Simulation summary

At the DFT-LDA level, Fe4NaS4 in Cmmm, #65 shows a mass density of 4.31 g cm⁻³ and an electronic density of states at the Fermi level N(EF) of 0.38 per eV per atom.
According to r²SCAN, V2Mn3Mg3S8 in P-3m1, #164 has a formation energy per atom of -1.32 eV/atom.
At the r2SCANh level, KNaN2O6 in Pc, #7 shows a magnetic moment of 0.00 μ_B/atom.
At the r²SCAN level, Tc2Os2Ca3O12 in P1, #1 shows a magnetic moment of 0.00 μ_B/atom.